crystal	space group	system	method	remark	result
α-cristobalite SiO2(101) with 4.9 single silanols per nm²	-	reaction O-H* + CrCp2 → O-Cr(C5H5)* + CpH (first ligand exchange), 1.63 nm² cell	rev-vdW-DF2//r2SCAN+rVV10	r2SCAN+rVV10 missed its lab check on barriers; a spin crossing wasn't calculated	activation energy with respect to the adsorbed reactant 0.93 eV; energy of the transition state above the separated reactants 0.31 eV; reverse activation energy from the adsorbed products 0.76 eV
GaSb(110) surface without adsorbates	-	neutral Ge atom on Ga's site, A = 1.58 nm² per surface cell	rev-vdW-DF2//r2SCAN+rVV10	r2SCAN+rVV10 missed its lab check	total-energy difference E_surface layer − E_6th layer -0.43 eV; energy change on moving the atom from the sixth layer to the second layer -0.13 eV; ΔE_seg from layer 6 to layer 3, negative when the atom prefers layer 3 -0.12 eV; ΔE_seg (L6 → L4), <0 favourable -0.02 eV
reaction PtF6* → PtF5* + F* on Si-terminated PtSi(011) (axes b < a < c) precovered with 5.1 F per nm²	-	in-plane cell area 1.58 nm²	r2SCAN+rVV10//rev-vdW-DF2	the same calculation in rev-vdW-DF2 missed its lab check on clean surfaces' barriers; the barrier may be too high, as the path starts above the reactants' lowest state; the surface itself rearranges; the layer rearranges into a higher form than its reference, and a lower one may exist; a lower path, on which other bonds change too, may exist; any barrier to entering the layer is left out; further bonds break past the saddle	transition-state energy referenced to the vapor-phase reactant -4.14 eV
amorphous mixed oxide of indium, gallium and zinc in the atomic proportions 3:1:1	-	Zn atom (neighbours O at 1.92, 1.98 and 1.99 Å; H at 1.63 Å; nearest metal In at 3.15 Å; 1.63 Å from the defect) at interstitial H (charge -1; as H on metal; nearest metals Zn at 1.6 Å, In at 1.9 Å, In at 2.3 Å, Zn at 3.0 Å and Zn at 3.5 Å)	r2SCAN	such values missed their lab check; a learned potential made the glass; usually not the lowest form at this charge	C_Q(⁶⁷Zn) 17.2 MHz; electric field gradient asymmetry parameter 0.51
hydroxyl-covered monoclinic HfO2(001) with a bridging OH density of 7.6 × 10¹⁴ cm⁻²	-	surface O atom (bonded to 2 Hf, and to B of the adsorbate; 0.2 Å below the adsorbate-free surface's top heavy atom) beside reacted B2H6 (rearranged), 0.95 nm⁻² coverage	r2SCAN+rVV10	other products may be lower	shortest O-Hf bond distance 2.06 angstrom; length of the longest oxygen–hafnium bond 2.10 angstrom; O–B bond length to the adsorbate 1.46 angstrom
bare diamond(100), with symmetric dimers (2×1)	-	etch step F2(g) → 2 F (each on 1 C) (F2 breaking its F-F bond), 1.01 nm² cell	r2SCAN+rVV10	r2SCAN+rVV10's magnetism here may be an artefact	outward dipole moment of the cell with the products adsorbed, relative to the unreacted surface -0.18 e Å
Zr2Al2O7 (amorphous)	-	one H2 molecule	transition-state theory on r2SCAN+rVV10	not checked against measurements; a learned potential made the glass; for the intact gas, which may also react with the glass; uncertain by an order of magnitude or more; a real film may be far more permeable; in some cells one of the path's saddles is unconfirmed, so the barrier may be too low, or a lower path may be missing, or the gas reacts beyond the saddle, or the gas only turns or shifts at the saddle	base-10 logarithm of the dilute-gas permeability P in mol/(m s Pa) at 25 °C, median across 5 cells -54.4; base-10 logarithm of the dilute-gas permeability P in mol/(m s Pa) at 200 °C, median across 5 cells -39.4; base-10 logarithm of the dilute-gas permeability P in mol/(m s Pa) at 400 °C, median across 5 cells -31.8
α-Al2O3	R-3c	Ca on Al's site next to Hf on Al's site, charge -1, spin 1/2, about C3 symmetry, nucleus: Al with 6 O at 1.85 to 1.98 Å, 5.12 Å from the atom with the most spin, mean of 3 alike	DD-PBE0 on HSE06 geometries	-	²⁷Al quadrupolar coupling constant 2.34 MHz; net unpaired spin inside the atomic Voronoi polyhedron 0.001 electrons
reaction Ru(cymene)(chd)* → Ru(cymene)* + chd* on Ru(10-15)	-	chd: 1,3-cyclohexadiene, cymene: p-cymene	harmonic transition-state theory on optB88-vdW//rev-vdW-DF2	the same calculation in rev-vdW-DF2 missed its lab check on barriers; an adsorbate's ring lies on the surface, and has nearly left its metal	log10(k_f/s⁻¹) at 200 °C 9.1; log10(k_f/s⁻¹) at 300 °C 9.9; log10(k_f/s⁻¹) at 400 °C 10.5; log10 of the backward rate constant in site⁻¹ s⁻¹ at 300 °C and unit coverages 3.0
half-monolayer O on Mo(110), (2×1) structure with O in threefold-coordinated hollow sites	-	recoil ejection of Mo from the surface, θ = 0° kick along the outward normal to Mo, anchored by 10 Mo-Mo and 2 Mo-O bonds, 1.12 Å below the highest atom, 1.12 nm² cell, 0 K	r2SCAN	this method missed its lab check on differences between elements' cohesive energies	vertical dissociation energy for removing a neutral molybdenum atom at fixed geometry 9.10 eV
β-Si3N4	P63/m	Ge on Si's site next to P on Si's site, charge 0, spin 1/2, about C1 symmetry, nucleus: Si with 4 N at 1.72 to 1.74 Å, 5.93 Å from the atom with the most spin	HSE06	this charge is never the stable one	net unpaired spin inside the atomic Voronoi polyhedron 0.010 electrons; integrated s spin density inside the atomic PAW sphere 0.003 electrons; integrated p spin density inside the atomic PAW sphere 0.004 electrons; d-projected spin magnetization within the atom's PAW sphere 0.001 electrons
gas-phase reaction Hf(CH3)2Cp2 + Si(CH3)(OSiH3)3 → Hf(CH3)3Cp + Si(OSiH3)3(cyclo[CHCHCHCHCH])	-	second reactant: a molecular model of a methyl; surface modeled: a low-k organosilicate	PW6B95-D3(BJ)//ωB97X-D3(BJ)	not checked against measurements; DFT didn't confirm the whole path; part of the path wasn't followed, so the barrier may be higher	enthalpy of the singlet transition state relative to the separated reactants at 298 K 252.2 kJ/mol
prereaction complex for the ligand exchange ScBr3(g) + BCl3(g) → ScBr2Cl(g) + BBrCl2(g)	-	in the singlet electronic state	PW6B95-D3(BJ)//ωB97X-D3(BJ)	not checked against measurements	relative enthalpy at 298 K (vs. separated reactants) -53.9 kJ/mol
amorphous mixed oxide of indium, gallium and zinc in the atomic proportions 1:2:1	-	Zn atom (bonded to 3 O and 1 H; to 4 O without the defect; 1.67 Å from the defect) at an O vacancy holding one H (charge -1; as H on metal; the missing O was bonded to 1 In, 1 Ga and 1 Zn; nearest metals Zn at 1.7 Å, Ga at 1.9 Å, In at 2.6 Å, Ga at 3.0 Å and Ga at 3.4 Å)	LAK on r2SCAN geometries	such values missed their lab check; a learned potential made the glass; it may ionize in a larger cell; metals trap two of the electrons, and in HSE06 such forms are almost never as stable as charge +1	C_Q(⁶⁷Zn) -10.9 MHz
a-Ga-Zn-O (cation ratio Ga:Zn = 2:1)	-	O atom (bonded to 1 Ga and 2 Zn; to 2 Ga and 2 Zn without the defect; 2.51 Å from the defect) at an O vacancy with one H 3.0 Å away (charge -1; as H on metal; the missing O was bonded to 2 Ga and 2 Zn; the metals nearest to the vacant site are Ga at 1.1 Å, Ga at 1.7 Å, Zn at 2.5 Å, Ga at 3.2 Å and Zn at 3.4 Å)	LAK on r2SCAN geometries	such values missed their lab check; a learned potential made the glass; metals trap two of the electrons; includes a lasting rearrangement of the glass	¹⁷O C_Q 4.26 MHz
Cl-terminated Si(100)-(2×1) (one Cl per dimer atom)	-	Zn atom (in CH3Zn; bonded to C, and to Cl of the surface) of reacted ZnMe2 (split into CH3ClZn (with Cl from the slab, with no bond to the surface) and CH3 (on Si)), 0.85 nm⁻² coverage	r2SCAN+rVV10	other products may be lower	d(Zn–C) 1.90 angstrom; Zn–Cl(surf) bond length 2.09 angstrom; height h above the top non-H atom of the adsorbate-free slab 2.6 angstrom
a-In-Ga-O (cation ratio In:Ga = 3:1)	-	In atom (neighbours O at 2.07, 2.11, 2.16 and 2.20 Å; H at 1.79 Å; nearest metal In at 3.36 Å; 1.79 Å from the defect) at interstitial H (charge -1; as H on metal; nearest metals In at 1.8 Å, In at 1.9 Å, In at 3.0 Å, In at 3.1 Å and In at 3.1 Å)	LAK on r2SCAN geometries	such values missed their lab check, which had only other elements; a learned potential made the glass; usually not the lowest form at this charge	¹¹⁵In quadrupole coupling C_Q (eQV_zz/h) -132 MHz; electric field gradient asymmetry parameter 0.68
hexagonal silicon carbide	#186	phosphorus replacing carbon at the silicon-core 30° Shockley partial basal dislocation, 4H polytype, Burgers vector 1/3⟨1-100⟩, line along ⟨11-20⟩, glide plane (0001), core structure: glide set, with its core atoms paired along the line, one defect per 12.3 Å of line	HSE06 on r2SCAN geometries	the same calculation in r2SCAN missed its lab check in Si	binding energy to the dislocation in charge state +1 (positive = attractive) 0.97 eV
aluminum nitride	-	silicon substituting for aluminum complexed with zirconium substituting for aluminum, charge 0, spin 1, about C1 symmetry, nucleus: Zr with 5 N at 2.12 to 2.67 Å, part of the defect and with the most spin	HSE06	hardly checked against measurements for such a metal; the orbital term is left out, and may be large; the isotropic part lacks core polarization	Zr-91 spin-dipolar hyperfine constant A_dip (A∥ = A_iso + 2A_dip) -6.27 MHz
a-In-Zn-O (cation ratio In:Zn = 2:1)	-	O atom (neighbours Zn at 2.05 Å (which has 4 O), In at 2.05 Å (5 O), Zn at 2.07 Å (4 O), In at 2.28 Å (5 O); 2.5 Å from the defect) at an O vacancy (charge +2; the missing O was bonded to 1 In and 3 Zn; nearest metals Zn at 2.0 Å, Zn at 2.0 Å, Zn at 2.3 Å, In at 2.7 Å and In at 3.3 Å), 1 eV broadening, energies calibrated against the measured ZnO peak	r2SCAN with a full core hole	not checked against measurements; a learned potential made the glass	O K-edge absorption cross section at the 1st of 3 peaks 0.83 Mb; peak absorption cross section at the oxygen K edge (2nd peak out of 3) 0.84 Mb; absolute height of the 3rd of 3 oxygen K-edge absorption peaks 0.45 Mb
SiBr3Cl* dissociation to SiBr2Cl* + Br* over Si-terminated HfSi(210) (lattice constants b < c < a)	-	-	harmonic transition-state theory on RPBE//rev-vdW-DF2	-	log10 of the backward rate constant in site⁻¹ s⁻¹ at 300 °C and unit coverages -8.2; log10 of the reactive sticking coefficient at 300 °C -7.7
diffusion of the pair of substitutional Ti and a vacancy on Rh sites in bulk CsCl-type RhAl	-	-	r2SCAN	not checked against measurements; not relaxed in its magnetic state	barrier to migration 3.81 eV
amorphous sp²-bonded BN	-	reaction B-N + H2S → B-SH + H-N of one molecule with one B-N bond, at one 1.41 Å bond picked for a low transition state, with the attacked B bonded to 3 N, and the leaving N to 3 B at angles of 112° and 123° to the bond	PBE0-D3(BJ) on r2SCAN+rVV10 geometries	not checked against measurements; the glass is a bond-switching model	E(pre-reaction complex) − E(empty glass) − E(free molecule) -0.50 eV
the reaction SiH2I2* → SiHI2* + H* on Co/Si-terminated CoSi(100) precovered with 1.3 iPr-amd per nm²	-	1.56 nm² cell, iPr-amd: N,N'-diisopropylacetamidinate	rev-vdW-DF2	this method missed its lab check on clean surfaces' barriers	forward activation barrier from the adsorbed reactant 0.20 eV; transition-state energy referenced to the vapor-phase reactant -1.90 eV
the reaction cyclo[C(CH3)(SiI2)CHCHCHCH]* → cyclo[C(CH3)(SiI)CHCHCHCH]* + I* on Si-terminated ZrSi2(021) (axes c < a < b)	-	-	harmonic transition-state theory on rev-vdW-DF2	this method missed its lab check on barriers; the saddle has no imaginary mode on a rigid slab; the barrier may be too low, as DFT didn't follow the whole path	log10(k_f/s⁻¹) at 200 °C 11.4; log10(k_f/s⁻¹) at 300 °C 11.6; log10(k_f/s⁻¹) at 400 °C 11.7; log10 of the backward rate constant in site⁻¹ s⁻¹ at 300 °C and unit coverages 2.5
additional N atom in a-TiN	-	one model cell, saddle point controlling the easiest unbounded migration path, neighbouring N (1.72 Å) and Ti (1.92, 2.04, 2.14 Å), no ZPE	RPBE on rescaled r2SCAN geometries	not checked against measurements; exchange with the host's own atoms wasn't searched, and may be easier; for H in metallic glasses such barriers are mostly above the measured ones; a learned potential made the glass	activation energy Q_p for permeation from gaseous N2 on a per-atom basis 1.34 eV
adsorbate-free Pd(111)	-	W atom (in F5W; bonded to 5 F, and to 3 Pd of the surface) of the adsorbed product of the step WF6 → WF5* + F*, 0.95 nm⁻² coverage	r2SCAN ΔSCF on r2SCAN+rVV10 geometries	not checked against measurements; the product may have lower forms; less sure for a transition metal in a compound	XPS chemical shift of W 4f7/2 vs. W bonded to 6 F in WF6(g) (adsorbate-free surface work function added) -6.28 eV; initial-state W 4f7/2 binding energy shift (vs. W bound to 6 F in gaseous WF6, work function of the adsorbate-free surface added) -2.13 eV; final-state (FS) term of the W 4f7/2 CLS (ref. W bound to 6 F in WF6 gas, adsorbate-free surface WF added) -4.15 eV
the reaction Al(acac)I* → AlI* + acac* on Al/Cu-terminated θ-CuAl2(101)	-	acac: acetylacetonate	rev-vdW-DF2	this method puts whole depositions too far uphill	ΔE_rxn (species adsorbed separately) 0.69 eV
amorphous mixed oxide of indium, gallium and zinc in the atomic proportions 1:4:1	-	O atom (bonded to 1 In and 2 Ga; 2.88 Å from the defect) at an O vacancy (charge 0; the missing O was bonded to 3 Ga; nearest metals Ga at 2.2 Å, Ga at 2.3 Å, Ga at 2.3 Å, Zn at 2.8 Å and Ga at 3.1 Å)	r2SCAN	such values missed their lab check; a learned potential made the glass; includes a lasting rearrangement of the glass	¹⁷O C_Q 6.18 MHz; electric field gradient asymmetry parameter 0.12
CH2CC adsorbed on the Al/Ru-terminated RuAl(110) surface	-	-	rev-vdW-DF2	this method missed its lab check	E_f (vs. CH4(g), H2(g)) 3.47 eV
a free-standing (100) film of 8 cation layers cut from tetragonal (P42/nmc) Hf0.5Zr0.5O2	-	indexed on a 3.6 × 3.6 × 5.2 Å cell, Hf and Zr in alternate planes, with 3 × (O replaced by 2 F) on each face per 37 Å² cell	r2SCAN+rVV10	not checked against measurements; it may have no barrier to the lower form; only metastable	interlayer relaxation between cation layers 2 and 3 relative to the bulk (numbered from the surface with the higher vacuum level) -3.7 %; interlayer relaxation between cation layers 3 and 4 relative to the bulk (numbered from the surface with the higher vacuum level) 5.3 %; interlayer relaxation between cation layers 4 and 5 relative to the bulk (numbered from the surface with the higher vacuum level) -2.8 %; interlayer relaxation between cation layers 5 and 6 relative to the bulk (numbered from the surface with the higher vacuum level) 0.8 %; interlayer relaxation between cation layers 6 and 7 relative to the bulk (numbered from the surface with the higher vacuum level) 8.8 %
HF-induced splitting of Ge(OGeH3)2(OH)-OGeH3 (GeO2 model cluster) at its Ge–O bond under aqueous conditions	-	associative pathway, 3 additional explicit waters, etchant concentration 1 mol/L	ωB97M-V/C-PCM//B3LYP-D4	this method missed its lab check	G(TS3, Ge-O breaking) − ΣG(isolated reactants) at 25 °C 23.5 kJ/mol; Gibbs free energy change from the separated reactants to the product complex at 25 °C 27.9 kJ/mol